DFT results

| Formula | Space group | Method | Electronic DOS in a window of about ±0.4 eV centered on the Fermi energy [states/eV per atom] |
|---|---|---|---|
| La4Br5Cl | C2/m | r2SCAN | 0.504 |